Simulation summary

Formula  Symmetry  Theory  Result
ordered Hg₀.₂₅Cd₀.₇₅F₂  No. 221  r2SCAN meta-GGA  Cd–F nearest-neighbor distance 2.34 Å; Hg–F nearest-neighbor distance 2.39 Å
NbVMo2  P4/mmm  r2SCAN meta-GGA  V–Mo nearest-neighbor distance 2.69 Å; Nb–Mo nearest-neighbor distance 2.76 Å
Ga₆Al₇  No. 12  r2SCAN meta-GGA  nearest-neighbour spacing d(Al–Al) 2.68 Å; Ga–Al nearest-neighbor distance 2.70 Å; nearest-neighbour spacing d(Ga–Ga) 2.73 Å
NiPTe  Pbcn  r2SCAN+rVV10  nearest-neighbour spacing d(P–P) 2.18 Å; Ni–P nearest-neighbor distance 2.20 Å; Ni–Te nearest-neighbor distance 2.53 Å
ZrMn₃Zn₉  No. 12  r2SCAN meta-GGA  nearest-neighbour spacing d(Zn–Zn) 2.52 Å; Mn–Zn nearest-neighbor distance 2.54 Å; Zr–Zn nearest-neighbor distance 2.99 Å
LaCrSi₃  No. 194  r2SCAN meta-GGA  nearest-neighbour spacing d(Si–Si) 2.45 Å; Cr–Si nearest-neighbor distance 2.50 Å; La–Si nearest-neighbor distance 3.02 Å
ZrNb3Fe8  R3m  r2SCAN meta-GGA  nearest-neighbour spacing d(Fe–Fe) 2.45 Å; Nb–Fe nearest-neighbor distance 2.81 Å; Zr–Fe nearest-neighbor distance 2.88 Å
Sr₂ErCu₂GaO₇  No. 46  r2SCAN+U  Ga–O nearest-neighbor distance 1.83 Å; Cu–O nearest-neighbor distance 1.92 Å; Er–O nearest-neighbor distance 2.29 Å; Sr–O nearest-neighbor distance 2.46 Å
HfCo₄Pd  No. 216  r2SCAN meta-GGA  nearest-neighbour spacing d(Co–Co) 2.39 Å; Co–Pd nearest-neighbor distance 2.81 Å; Hf–Co nearest-neighbor distance 2.81 Å
Sc4AlC2Sb  P-6m2  r2SCAN meta-GGA  Sc–C nearest-neighbor distance 2.26 Å; Sc–Sb nearest-neighbor distance 3.11 Å; Sc–Al nearest-neighbor distance 3.12 Å
CrFeAs₂  No. 58  r2SCAN meta-GGA  Fe–As nearest-neighbor distance 2.50 Å; Cr–As nearest-neighbor distance 2.52 Å
ZnInGa  No. 129  r2SCAN meta-GGA  Zn–Ga nearest-neighbor distance 2.68 Å; Zn–In nearest-neighbor distance 2.80 Å
AgSn₂Bi  No. 166  r2SCAN+rVV10  Ag–Sn nearest-neighbor distance 2.99 Å; Sn–Bi nearest-neighbor distance 3.17 Å
K₃MoH₈  No. 121  r2SCAN meta-GGA  Mo–H nearest-neighbor distance 1.75 Å; K–H nearest-neighbor distance 2.63 Å
Lu₃SbO₇  No. 2  r2SCAN meta-GGA  Sb–O nearest-neighbor distance 1.95 Å; Lu–O nearest-neighbor distance 2.14 Å
Nb₁₀Ga₆C  No. 162  r2SCAN meta-GGA  Nb–C nearest-neighbor distance 2.25 Å; nearest-neighbour spacing d(Nb–Nb) 2.64 Å; Nb–Ga nearest-neighbor distance 2.70 Å
InSb2Te  C2/m  r2SCAN+rVV10  nearest-neighbour spacing d(Sb–Sb) 2.91 Å; In–Sb nearest-neighbor distance 2.98 Å; In–Te nearest-neighbor distance 3.11 Å
Mg₂PoSe  No. 122  r2SCAN+rVV10  Mg–Se nearest-neighbor distance 2.59 Å; Mg–Po nearest-neighbor distance 2.85 Å
Mn3FeAsP3  Pm  r2SCAN meta-GGA  Mn–P nearest-neighbor distance 2.25 Å; Fe–P nearest-neighbor distance 2.26 Å; Mn–As nearest-neighbor distance 2.40 Å
Mg₅Au₄Zn₄  No. 87  r2SCAN meta-GGA  Au–Zn nearest-neighbor distance 2.62 Å; Mg–Au nearest-neighbor distance 2.68 Å
Y₂AgZn₃Ga₄  No. 115  r2SCAN meta-GGA  Zn–Ga nearest-neighbor distance 2.38 Å; Ag–Ga nearest-neighbor distance 2.56 Å; Y–Zn nearest-neighbor distance 3.15 Å
AgBr₂Cl₅  No. 1  r2SCAN+rVV10  nearest-neighbour spacing d(Cl–Cl) 2.15 Å; Br–Cl nearest-neighbor distance 2.23 Å; Ag–Cl nearest-neighbor distance 2.47 Å
Y₂Pt₄Ge₃Sb  No. 115  r2SCAN meta-GGA  Pt–Ge nearest-neighbor distance 2.40 Å; Pt–Sb nearest-neighbor distance 2.67 Å; Y–Ge nearest-neighbor distance 3.14 Å
Rb₂TaPd₃S₆  No. 69  r2SCAN meta-GGA  Pd–S nearest-neighbor distance 2.35 Å; Ta–S nearest-neighbor distance 2.47 Å; Rb–S nearest-neighbor distance 3.25 Å
PuZrF₆  No. 225  r2SCAN meta-GGA  Zr–F nearest-neighbor distance 2.04 Å; Pu–F nearest-neighbor distance 2.41 Å
KYHgCl₆  No. 163  r2SCAN+rVV10  Y–Cl nearest-neighbor distance 2.64 Å; Hg–Cl nearest-neighbor distance 2.68 Å; K–Cl nearest-neighbor distance 3.09 Å
ordered Ba₂.₅Sr₀.₅Zn₂  No. 123  r2SCAN meta-GGA  Ba–Zn nearest-neighbor distance 3.47 Å; nearest-neighbour spacing d(Sr–Sr) 4.11 Å
C₁₂H₁₂Br₂N₂Zn  No. 2  r2SCAN+rVV10  H–C nearest-neighbor distance 1.08 Å; N–C nearest-neighbor distance 1.34 Å; nearest-neighbour spacing d(C–C) 1.38 Å; N–Zn nearest-neighbor distance 2.02 Å; Zn–Br nearest-neighbor distance 2.36 Å
Ti₂FeGa₂  No. 141  r2SCAN meta-GGA  Ti–Fe nearest-neighbor distance 2.41 Å; Fe–Ga nearest-neighbor distance 2.46 Å
Sc₄IrGe₈  No. 25  r2SCAN meta-GGA  Ir–Ge nearest-neighbor distance 2.37 Å; nearest-neighbour spacing d(Ge–Ge) 2.52 Å; Sc–Ge nearest-neighbor distance 2.79 Å
PdCrTiO6  P42nm  r2SCAN meta-GGA  Cr–O nearest-neighbor distance 1.89 Å; Ti–O nearest-neighbor distance 1.92 Å; Pd–O nearest-neighbor distance 1.98 Å
CH₈CuN₂O₅P₂  No. 15  r2SCAN+rVV10  N–H nearest-neighbor distance 1.01 Å; C–O nearest-neighbor distance 1.26 Å; H–P nearest-neighbor distance 1.40 Å; P–O nearest-neighbor distance 1.52 Å; Cu–O nearest-neighbor distance 1.96 Å